{"compound": "CoPdZrSi2", "space_group": "F222", "system": "I-4m2 order", "method": "HSE06", "D(E) averaged from about 0.4 eV below to about 0.4 eV above EF [states/eV per atom]": 0.446}
{"compound": "Cd4LaZn", "space_group": "Pmma, #51", "system": "using the Mg4LaZn cell parameters", "method": "r2SCAN", "D(E) averaged from about 0.4 eV below to about 0.4 eV above EF [states/eV per atom]": 0.372}
{"compound": "FeCoPt2Ni4", "space_group": "P-4m2, #115", "method": "r2SCAN", "D(E) averaged from about 0.4 eV below to about 0.4 eV above EF [states/eV per atom]": 0.837, "spin polarization near the Fermi level [%]": -65.92, "maximum local spin moment [μB]": 3.231}
{"compound": "U4ReOsAl6", "space_group": "P-3m1", "system": "+4.5% uniaxial strain along [0001], other dimensions held", "method": "PBEsol", "D(E) averaged from about 0.4 eV below to about 0.4 eV above EF [states/eV per atom]": 1.621, "spin polarization near the Fermi level [%]": 44.74, "maximum local spin moment [μB]": 1.885, "strain energy Es [meV atom⁻¹]": 24.38, "tension-positive uniaxial stress [GPa]": 9.438}